According to DFT (PBEsol), HfSnS4 (Cmmm) (at 3 GPa) has an a of 8.464 Å, a unit-cell edge length b of 8.356 Å, a lattice parameter c of 3.689 Å, a density of 5.415 g/cm³, a mean nearest-neighbour (NN) spacing of 2.480 Å and a mean distance between the hafnium site and the 6 closest atoms of 2.485 Å.
At the r²SCAN+rVV10 level, a sheet of ScTeCl (+2% uniaxial strain along a shortest lattice vector) shows a valence band maximum below the vacuum level of 7.22 eV.
At the SevenNet-0 (machine-learned potential) level, ScAlN2 (R-3m) shows a V/N of 10.0 Å^3/atom.
According to GFN1-xTB (tight binding), Ga2AlPAs2 (P3m1) has a C44 of 28.26 GPa, a Poisson's ratio (Hill) of 0.276, a theoretical Vickers hardness (Hv, empirical model) of 4.743 GPa, a longitudinal wave speed cL in a polycrystal of 4.913 km/s, a transverse sound velocity vt of the polycrystalline aggregate of 2.731 km/s and a Debye temperature from elastic constants of 319.3 K.